First-principles data

At the DFT-PBEsol level, interstitial H at the (-111) twin boundary in monoclinic HfO2 (charge -1e, solute coverage 1/1.32 nm⁻²) (remark: not checked against measurements; no finite-size charge correction; the two grains differ in potential) shows a lowest segregation energy relative to an interstitial site in bulk HfO₂ (negative = favored) of -1.49 eV.